Calculated properties

compound & symmetry & case & functional & remark & result \\
\hline
hexagonal zirconium tantalum aluminum carbide ZrTa2AlC2 & P63/mmc, No. 194 & - & HSE06 hybrid DFT & - & average DOS within approximately ±0.4 eV of the Fermi level 0.232 states/eV per atom \\
cubic LiCa4P3N6 & Im-3m, No. 229 & - & SCAN & - & average DOS within approximately ±0.4 eV of the Fermi level 0.326 states/eV per atom \\
cubic TaSTe & F-43m, No. 216 & - & HSE06 hybrid DFT & - & average DOS within approximately ±0.4 eV of the Fermi level 0.536 states/eV per atom \\
rhombohedral Lu6TeS12 & R-3, No. 148 & - & r2SCAN meta-GGA & doubtful & average DOS within approximately ±0.4 eV of the Fermi level 0.346 states/eV per atom \\
orthorhombic CrNb2CN2 & Immm, No. 71 & (010) in-plane biaxial strain of +3% & r2SCAN meta-GGA & - & average DOS within approximately ±0.4 eV of the Fermi level 0.426 states/eV per atom; highest Γ-point phonon frequency of the simulation cell 677.0 cm^-1; maximum local spin moment 2.524 Bohr magnetons; E(ε) − E(0) 28.70 meV atom⁻¹; half-trace of the in-plane stress tensor (compression negative) 13.22 GPa \\
tetragonal chromium aluminum scandium nitride CrAl2ScN & P4/mmm, No. 123 & - & HSE06 hybrid DFT & doubtful: it relaxed to a cell whose proportions differ from the given one's by over 8% & average DOS within approximately ±0.4 eV of the Fermi level 0.378 states/eV per atom; spin polarisation near the Fermi level 12.10 %; highest Γ-point phonon frequency of the simulation cell 485.1 cm^-1; maximum local spin moment 3.171 Bohr magnetons \\
trigonal GaAl5N5Sb & P3m1, No. 156 & - & SCAN & - & average DOS within approximately ±0.4 eV of the Fermi level 0.089 states/eV per atom \\
monoclinic Y6Sb3Te2Se & C2/m, No. 12 & - & r2SCAN+SOC & - & average DOS within approximately ±0.4 eV of the Fermi level 0.382 states/eV per atom \\
W4Nb7Mo & I4/mmm & - & DFT (PBEsol) & - & average DOS within approximately ±0.4 eV of the Fermi level 0.805 states/eV per atom \\
TaNb4 & I4/m & - & vdW-DF-cx & - & average DOS within approximately ±0.4 eV of the Fermi level 1.419 states/eV per atom \\
tetragonal strontium lanthanum indium nitride SrLa2InN & P4/mmm, No. 123 & - & HSE06 hybrid DFT & - & average DOS within approximately ±0.4 eV of the Fermi level 0.401 states/eV per atom \\
HfCu3S4 & P-43m & - & AM05 & - & average DOS within approximately ±0.4 eV of the Fermi level 0.723 states/eV per atom \\